Calculated properties

## Bi2 O8 Sb1 V1 (space group P-1, #2)
SevenNet-0 (machine-learned potential) results
remark: doubtful: the cell and its end members may not have kept one structure
BiSbO4–BiVO4 mixing energy (C2/c endmembers as reference): -0.974 meV atom⁻¹